Simulation summary

RPBE + transition-state theory with r2SCAN vibrations predicts that AlAu (space group P21/m) (0.2 at.% excess Au, monoclinic angle β = 92°) (remark: the same calculation in r2SCAN missed its lab check on diffusion in compounds; a lower path may exist) has a Arrhenius activation energy at 300 °C of the net-transport (not tracer) diffusivity of Au (across (100)) of 0.83 eV, a log10 of the net-transport (not tracer) diffusivity of Au in cm²/s at 100 °C (across (100)) of -16.9, a log10 of the net-transport (not tracer) diffusivity of Au in cm²/s at 300 °C (across (100)) of -12.8 and a log10 of the net-transport (not tracer) diffusivity of Au in cm²/s at 400 °C (across (100)) of -11.7.